titanium diselenide, isolated sheet by DFT-PBE → cell parameter a 3.493 Å, average nearest-neighbour interatomic distance 2.587 Å, thickness between the outermost atoms 3.241 Å, mean interatomic distance between selenium and its 3 nearest neighbouring atoms 2.587 Å